DFT results

Calculations on the reaction Hf* + F* + HNMe2(g) → Hf(NMe2)* + HF(g) at a top Hf atom (originally bonded to 5 F and 1 O) on a-HfO<sub>2</sub> with 6.7 F/nm² (1.19 nm² cell) with rev-vdW-DF2//r2SCAN+rVV10 (remark: not checked against measurements; one patch of a glass that a learned potential made; the surface is metastable, as it has a lower form) yield a ΔE<sub>rxn</sub> for the ligand-uptake step of 0.76 eV. Calculations on H<sub>3</sub>PO<sub>4</sub>-promoted Si–N hydrolysis of the silicon nitride model cluster Si(NH<sub>2</sub>)<sub>3</sub>-NHSi(NH<sub>2</sub>)<sub>3</sub> in water (3 further explicit waters, etchant at 1 mol/L, associative path) with r2SCAN-D4/SMD//B3LYP-D4 (remark: this method missed its lab check) yield a complexation free energy at 25 °C (reactant complex minus separated reactants) of -44.9 kJ mol⁻¹, a G(TS1) − G(separated reactants) for Si–O formation at 25 °C of -14.0 kJ mol⁻¹, a G<sub>rel</sub> of the 1st intermediate (adduct, T = 25 °C, referenced to separated reactants) of -37.5 kJ mol⁻¹, a G(INT2, adduct) − G(separated reactants) at 25 °C of -46.9 kJ mol⁻¹, a G(TS3, H transfer) − G(isolated reactants) at 25 °C of -43.8 kJ mol⁻¹ and a free energy of adduct intermediate IM3 with respect to the isolated reactants at 25 °C of -71.2 kJ mol⁻¹. Calculations on TaIr in Pmma (r2SCAN structure, axes b < c < a) with LAK yield a Sharvin conductance per unit area through the (111) plane of 0.963 ×10¹⁵ S/m². Calculations on COH* → OH* + C* on Al/Ir-terminated IrAl(110) with harmonic transition-state theory on r2SCAN+rVV10//rev-vdW-DF2 (remark: the same calculation in rev-vdW-DF2 missed its lab check on barriers) yield a log10 of the forward rate constant in s⁻¹ at 200 °C of 1.4, a log10 of the forward rate constant in s⁻¹ at 300 °C of 3.4, a log10 of the forward rate constant in s⁻¹ at 400 °C of 4.8 and a base-10 logarithm of the per-site reverse rate constant in s⁻¹ at 300 °C and unit coverages of 6.4. With DD-PBE0 on HSE06 geometries, we obtain for a native Zr interstitial (Zr<sub>i</sub>) in monoclinic ZrO<sub>2</sub> (charge +3, spin 1/2, about C1 symmetry, nucleus: O with 4 Zr at 2.03 to 2.25 Å, 2.03 Å from the atom with the most spin) a ¹⁷O isotropic hyperfine coupling constant of -1.23 MHz, an anisotropic ¹⁷O hyperfine coupling constant b (A∥ = a + 2b) of -3.92 MHz, a ¹⁷O NQCC of -2.15 MHz and a ∫(ρ↑ − ρ↓) dV over the atom's Voronoi cell of 0.029 electrons. With transition-state theory on ωB97M-V//r2SCAN+rVV10, we obtain for the reaction Mo(cht)(CO)3 → Mo(cht)(CO)2* + CO (Mo(cht)(CO)3 = tricarbonyl(cycloheptatriene)molybdenum) at a full inhibitor layer of (dimethylamino)trimethylsilane (bound by SiMe3(NMe2) + H* → SiC3H9* + C2H7N; 2.8 per nm²), less one molecule per cell, on non-crystalline SiO<sub>2</sub> with 4.1 surface OH groups per square nanometer (1.45 nm² cell, gas at 10 Pa) (remark: not checked against measurements; from a constrained structure, not a true saddle; one patch of a glass that a learned potential made; the slab has a lower form; with estimated vibrations) a log10 of the net turnover frequency in s⁻¹ at 150 °C, neglecting competing reactions of -14.2, a log10 of the net turnover frequency in s⁻¹ at 250 °C, neglecting competing reactions of -11.7 and a log10 of the net turnover frequency in s⁻¹ at 350 °C, neglecting competing reactions of -10.0. Calculations on Ga_i in amorphous Si<sub>3</sub>N<sub>4</sub> (charge +3, Fermi level at mid-gap, mean over cells' lowest sites) with r2SCAN meta-GGA (remark: not checked against measurements; a learned potential made the glass; the guest binds to a flaw of the glass in some cells) yield a solution energy with bulk gallium as the reference state of 3.14 eV and a dissolution energy with respect to a free Ga atom of 0.30 eV. Calculations on the Co(CO)<sub>3</sub>⁻ + CO⁺ ion-pair channel of gas-phase Co(CO)<sub>4</sub> under electron impact with r2SCAN-D4//ωB97X-D3(BJ) (remark: not checked against measurements; the double hybrid and the other functionals disagree) yield a 0 K thermochemical threshold energy of 13.27 eV. With HISS, we obtain for a near-interface V_Si in the Si(001)/SiO<sub>2</sub> system, interface model 3 (8.8 Å into the Si from interface 2, at a site bonded to 4 Si, Fermi level at the VBM of Si, against Si) (remark: one site in one model; the defect moves or rebonds away from this site; not checked against measurements) a formation energy, charge state -1 of 5.38 eV. With r2SCAN meta-GGA, we obtain for the (10-15)[1-210] symmetric tilt grain boundary in hcp Zr (remark: not checked against measurements; r2SCAN puts another bulk phase lower; the work of separation may be too high; may not be converged; may depend on the cell's size) a work of separation (W<sub>sep</sub>) of 2.98 J/m2. With rev-vdW-DF2, we obtain for an ordered monolayer of the phosphonic acid C8H19O3P (R-PO(OH)2 → RPO3H* + ½ H2, R = octyl) on bare Ir(111) substrate (5.24 molecules per nm², 1 per cell) (remark: not checked against measurements; a thicker slab probably binds a little more strongly) an average reaction energy per adsorbate (uncoated surface and gas as reference, negative = favourable) of -1.80 eV and a grafting energy per unit area from the vapour onto the ungrafted surface (negative = favourable) of -9.4 eV/nm². With optB88-vdW//rev-vdW-DF2, we obtain for Al(CH3)3F* + RuF4* → Al(CH3)2F* + Ru(CH3)F4* on RuAl(100) (Al termination) (remark: the same calculation in rev-vdW-DF2 missed its lab check; the barrier may be too low, as DFT didn't follow the whole path; only an estimate, as no saddle converged) an activation barrier with respect to the separately adsorbed reactants of 0.99 eV. With DFT-LDA, we obtain for polar orthorhombic (Pca21) ZrO<sub>2</sub> with 12.5% Ge on the cation sites, the dopants clustered on neighbouring sites (stress-free, Zr28Ge4O64 cell, single domain, axis 1 the long one and 3 along the polarization as counted from fluorite) (remark: not checked against measurements) an e33 of -2.12 C/m2, an e31 of -1.26 C/m2, an e32 of -1.86 C/m2, an e15 of -0.25 C/m2 and an e24 of 0.78 C/m2. With r2SCAN+rVV10, we obtain for the etch step (*C)3SiF + HF(g) → (*C)2SiF2 + *CH (HF breaking the Si-C back bond) on H-terminated 4H-SiC(0001) (one H per surface Si atom) (0.98 nm² cell) (remark: on the hexagonally stacked one of this polytype's two terraces) a vibrational zero-point correction to ΔE‡ with respect to the pre-reaction adsorption complex of -0.09 eV, a zero-point correction to the barrier measured from the separated reactants of -0.03 eV, a change in zero-point energy upon adsorption, before reaction of 0.05 eV and a ZPE correction to the reaction energy (separated reactants → product) of 0.12 eV. With DFT (PBEsol), we obtain for AlN, layered hexagonal, buckling suppressed by constraint, Cr dopant on 33.3% of cation sites (stress-free, one quasi-random Al32Cr16N48 cell) (remark: the same calculation in HSE06 missed its lab check; an electronic state is unsure) a calculated band gap (counting any defect levels) of 0.0 eV. Calculations on the gas-phase ligand-exchange reaction TiCl<sub>4</sub> + AlI<sub>3</sub> → TiCl<sub>3</sub>I + AlClI<sub>2</sub> with r2SCAN-D4//ωB97X-D3(BJ) (remark: not checked against measurements) yield a 298 K reaction enthalpy of -1.0 kJ mol⁻¹.